Simulation summary

HSE06 predicts that a neutral V vacancy (14-fold site) in V4Cr (R-3m) (35-atom cell) has a density of states within about 0.4 eV of the Fermi energy of 0.973 states/eV per atom.
r²SCAN+D3(BJ) gives substitutional Pb on the As site (PbAs) in AsP (P2<sub>1</sub>/m) (1 in every 16 substituted) a density of states within about 0.4 eV of the Fermi energy of 0.119 states/eV per atom.
r²SCAN+rVV10 predicts that substitutional P on the N site (PN) (site 4 of 5) in CHf<sub>8</sub>N<sub>5</sub> (P1) (1 in every 10 substituted) has a density of states within about 0.4 eV of the Fermi energy of 0.450 states/eV per atom.
BEEF-vdW gives a neutral Si-on-Sn antisite defect (SiSn) (next to 4 Ge) in Ge<sub>4</sub>SiSn (Pm) (24-atom host supercell) a density of states within about 0.4 eV of the Fermi energy of 0.057 states/eV per atom.
optB88-vdW predicts that substitutional Ag on the Pt site (AgPt) (13-fold site) in GePdPt<sub>2</sub> (Fmmm) (1 in every 16 substituted) has a density of states within about 0.4 eV of the Fermi energy of 0.329 states/eV per atom.
PBEsol gives substitutional Ag on the Mg site (AgMg) in half-Heusler CuMgSb (F-43m) (12.5% Ag doping) a density of states within about 0.4 eV of the Fermi energy of 0.169 states/eV per atom.
optB88-vdW predicts that substitutional Zr on the La site (ZrLa) in Th3P4-type La<sub>3</sub>Se<sub>4</sub> (1 in every 12 substituted) has a density of states within about 0.4 eV of the Fermi energy of 0.641 states/eV per atom.
rev-vdW-DF2 predicts that Mo<sub>3</sub>Nb<sub>2</sub>Se<sub>10</sub> (Cm) has a density of states within about 0.4 eV of the Fermi energy of 0.317 states/eV per atom.